First-principles data

When the electron-attachment-induced cleavage of vapor-phase BHF into neutral BH and the atomic fluorine anion is calculated with ωB97M-V//ωB97X-D3(BJ) (remark: not checked against measurements), the reaction threshold energy from thermochemistry at 0 K is 2.95 eV.
When the gas-phase dissociative ionization e⁻ + MoCpF2 → MoCpF⁺ + F + 2 e⁻ is calculated with B2GP-PLYP-D3(BJ)//ωB97X-D3(BJ) (remark: not checked against measurements; a ground state's spin is unsure), the reaction threshold energy from thermochemistry at 0 K is 11.35 eV.
When the gas-phase dissociative electron attachment e⁻ + SeMe(SH) → SeMe + SH⁻ is calculated with CCSD(T)//ωB97X-D3(BJ) (remark: not checked against measurements), the reaction threshold energy from thermochemistry at 0 K is 0.12 eV.
When the gas-phase ion-pair formation e⁻ + InMe2(NiPr2) → InMe2⁻ + NiPr2⁺ (rearranged) + e⁻ is calculated with B2GP-PLYP-D3(BJ)//ωB97X-D3(BJ) (remark: not checked against measurements), the reaction threshold energy from thermochemistry at 0 K is 6.55 eV.
We ran ωB97M-V//ωB97X-D3(BJ) on the gas-phase electron–YCl3(C2H4) collision process yielding the YCl2(C2H4)⁺ fragment ion, a neutral Cl atom and 2 free electrons (remark: not checked against measurements) and found that its reaction threshold energy from thermochemistry at 0 K is 11.41 eV.
When the gas-phase dissociative ionization e⁻ + Ti(vinyl)4 → Ti(vinyl)3 + C2H3⁺ + 2 e⁻ is calculated with r2SCAN-D4//ωB97X-D3(BJ) (remark: not checked against measurements), the reaction threshold energy from thermochemistry at 0 K is 11.30 eV.
We ran ωB97M-V//ωB97X-D3(BJ) on the electron-attachment-induced cleavage of vapor-phase RuH2(CO)4 into neutral RuH(CO)4 and the atomic hydrogen anion (remark: not checked against measurements) and found that its reaction threshold energy from thermochemistry at 0 K is 2.36 eV.
We ran PBE0-D3(BJ)//ωB97X-D3(BJ) on the gas-phase dissociative ionization e⁻ + SnH3(NMe2) → SnH2(NMe2)⁺ + H + 2 e⁻ (remark: not checked against measurements) and found that its reaction threshold energy from thermochemistry at 0 K is 9.50 eV.
We ran CCSD(T)//ωB97X-D3(BJ) on the gas-phase dissociative electron attachment e⁻ + Zr(O)H2 → Zr(O)H⁻ + H (remark: not checked against measurements; some of this molecule's thresholds have a large triples correction; spin-contaminated) and found that its reaction threshold energy from thermochemistry at 0 K is 1.61 eV.
When CrH(g) + e⁻ → Cr(g) + H⁻(g) is calculated with r2SCAN-D4//ωB97X-D3(BJ) (remark: not checked against measurements), the reaction threshold energy from thermochemistry at 0 K is 1.47 eV.
When the gas-phase dissociative electron attachment e⁻ + GaMe(nPr) → Ga(nPr) + CH3⁻ is calculated with CCSD(T)//ωB97X-D3(BJ) (remark: not checked against measurements), the reaction threshold energy from thermochemistry at 0 K is 1.37 eV.
When the gas-phase dissociative ionization e⁻ + GaMe2 → GaMe⁺ + CH3 + 2 e⁻ is calculated with r2SCAN-D4//ωB97X-D3(BJ) (remark: not checked against measurements), the reaction threshold energy from thermochemistry at 0 K is 9.15 eV.
When dissociative electron attachment to gas-phase ZnCl(OSiH3) producing ZnCl⁻ and SiH3O is calculated with PBE0-D3(BJ)//ωB97X-D3(BJ) (remark: not checked against measurements), the reaction threshold energy from thermochemistry at 0 K is 2.11 eV.
When the gas-phase dipolar dissociation e⁻ + LiH → Li⁺ + H⁻ + e⁻ is calculated with ωB97M-V//ωB97X-D3(BJ) (remark: not checked against measurements), the reaction threshold energy from thermochemistry at 0 K is 7.09 eV.
When the reaction MoCl3Br2(g) + e⁻ → MoCl3Br⁺(g) + Br⁻(g) + e⁻ is calculated with B2GP-PLYP-D3(BJ)//ωB97X-D3(BJ) (remark: not checked against measurements), the reaction threshold energy from thermochemistry at 0 K is 6.74 eV.
We ran ωB97M-V//ωB97X-D3(BJ) on the gas-phase ion-pair formation e⁻ + BN → N⁺ + B⁻ + e⁻ (parent molecule: boron mononitride) (remark: not checked against measurements) and found that its reaction threshold energy from thermochemistry at 0 K is 18.77 eV.